First-principles data

At the rev-vdW-DF2 level, free-standing 2H-WSe₂ monolayer with an adsorbed Sc atom (remark: the same atoms are lower as another defect; not checked against measurements) shows a neutral formation energy referenced to hcp Sc of 2.59 eV.
According to rev-vdW-DF2, F on S's site beside a vacancy of S across the layer in free-standing monolayer 2H-MoS₂ (remark: a lower bound, as the guest's own compounds aren't counted; not checked against measurements) has an E_f (q = 0, Mo-rich, μ_F from F₂ gas) of -0.55 eV and an E_f (q = 0, S-rich, μ_F from F₂ gas) of 2.13 eV.